{"formula": "gaseous GeBr2I2", "case": "name: dibromodiiodogermane", "xc": "B2GP-PLYP-D3(BJ)//ωB97X-D3(BJ)", "remark": "not checked against measurements", "adiabatic ionisation potential (AIP) [eV]": 9.32, "adiabatic electron affinity [eV]": 2.45}
{"formula": "gaseous GaH", "case": "name: gallium monohydride", "xc": "PBE0-D3(BJ)//ωB97X-D3(BJ)", "remark": "not checked against measurements", "adiabatic ionisation potential (AIP) [eV]": 8.36, "vertical EA [eV]": 0.18}
{"formula": "gaseous TiCl3(NC4H8)", "case": "name: trichloro(pyrrolidino)titanium", "xc": "ωB97M-V//ωB97X-D3(BJ)", "remark": "not checked against measurements; the ion is at best metastable", "adiabatic ionisation potential (AIP) [eV]": 8.45}
{"formula": "gaseous CH3CHP(O)(OH)2", "xc": "ωB97M-V//ωB97X-D3(BJ)", "remark": "not checked against measurements", "adiabatic ionisation energy to the rearranged cation [eV]": 6.30}
{"formula": "gaseous SnCl2(NEtMe)", "case": "name: dichloro(ethylmethylamido)tin", "xc": "r2SCAN-D4//ωB97X-D3(BJ)", "remark": "not checked against measurements; the ion is at best metastable", "adiabatic ionisation potential (AIP) [eV]": 8.03}
{"formula": "gaseous CHCHCN", "xc": "ωB97M-V//ωB97X-D3(BJ)", "remark": "not checked against measurements", "adiabatic ionisation energy to the rearranged cation [eV]": 8.84}
{"formula": "gaseous RhFCl", "case": "name: chlorofluororhodium", "xc": "PBE0-D3(BJ)//ωB97X-D3(BJ)", "remark": "not checked against measurements; a ground state's spin is unsure", "adiabatic ionisation potential (AIP) [eV]": 10.44}
{"formula": "gaseous Sn(NH2)3", "case": "name: triamidotin", "xc": "CCSD(T)//ωB97X-D3(BJ)", "remark": "not checked against measurements; a structure keeps a stray imaginary mode", "adiabatic ionisation potential (AIP) [eV]": 6.59}
{"formula": "gaseous RhFCl2", "case": "name: dichlorofluororhodium", "xc": "ωB97M-V//ωB97X-D3(BJ)", "remark": "not checked against measurements; a ground state's spin is unsure", "adiabatic ionisation potential (AIP) [eV]": 10.65, "adiabatic electron affinity [eV]": 4.01, "anion VDE [eV]": 4.88}
{"formula": "gaseous CuF", "case": "name: copper monofluoride", "xc": "CCSD(T)//ωB97X-D3(BJ)", "remark": "not checked against measurements", "adiabatic ionisation potential (AIP) [eV]": 10.54, "vertical EA [eV]": 1.23, "adiabatic electron affinity [eV]": 1.22, "anion VDE [eV]": 1.36}
{"formula": "gaseous MoI5", "case": "name: molybdenum pentaiodide", "xc": "CCSD(T)//ωB97X-D3(BJ)", "remark": "not checked against measurements; a ground state's spin is unsure", "adiabatic ionisation energy to the rearranged cation [eV]": 8.07}
{"formula": "gaseous InH3(OMe2)", "case": "name: (dimethyl ether)trihydridoindium", "xc": "B2GP-PLYP-D3(BJ)//ωB97X-D3(BJ)", "remark": "not checked against measurements; DFT may falsely share the charge between the ion's pieces", "adiabatic ionisation energy to the rearranged cation [eV]": 8.48}
{"formula": "gaseous LaCl2Br", "case": "name: bromodichlorolanthanum", "xc": "r2SCAN-D4//ωB97X-D3(BJ)", "remark": "not checked against measurements", "adiabatic ionisation potential (AIP) [eV]": 9.55, "vertical EA [eV]": 1.48, "adiabatic electron affinity [eV]": 1.54, "anion VDE [eV]": 1.67}
{"formula": "gaseous BH(NHMe)2", "case": "name: bis(methylamino)borane", "xc": "r2SCAN-D4//ωB97X-D3(BJ)", "remark": "not checked against measurements", "adiabatic ionisation potential (AIP) [eV]": 7.83}
{"formula": "gaseous tBu-dad", "case": "name: 1,4-di-tert-butyl-1,4-diazabutadiene", "xc": "r2SCAN-D4//ωB97X-D3(BJ)", "remark": "the ion is at best metastable", "adiabatic ionisation potential (AIP) [eV]": 8.02}
{"formula": "gaseous BMe(NHtBu)", "case": "name: (tert-butylamido)(methyl)boron", "xc": "ωB97M-V//ωB97X-D3(BJ)", "remark": "not checked against measurements", "adiabatic ionisation potential (AIP) [eV]": 5.40}